Calculated properties

Formula & Space group & Case & Functional & Volume [Å³ per atom] \\
\hline
HfPd4Sn3 & R-3m & - & DFT-r2SCAN & 18.6 \\
As3 Pd4 Sr2 & I$\bar{4}$m2, no. 119 & ε$_{biax}$ = -0.5% in the (001) plane & DFT-PBEsol & 20.2 \\